First-principles data

formula, space group, system, functional, volume [Å³/atom]
Al4As3Sb, Pmm2, at 6 GPa, PET-OMAD-S+D3(BJ) (machine-learned potential), 21.9